Calculated properties

According to HSE06@PBE, SnZnO2 in P4mm (at 2 GPa) has a calculated band-gap energy of 1.7 eV.